Calculated properties

Q: What does r2SCAN+rVV10 give for the band of the Mo-O stretch of O bonded to Mo and Si (mixed with the Si-O stretch of O bonded to Mo and Si; one mode per cell) at the reacting site after the step O-MoCl4* + SiH4 → O-MoHCl3* + SiH3Cl (earlier: MoCl5 binds at O-H and loses Cl as HCl) on α-cristobalite SiO2(101) with 4.9 single silanols per nm² (1.6 nm² cell) (remark: such values missed their lab check in r2SCAN+rVV10; noisy force constants; the product may have lower forms)?
A: The harmonic vibrational frequency is 1020 1/cm and the harmonic vibrational frequency upon H-to-D isotopic substitution is 1015 1/cm.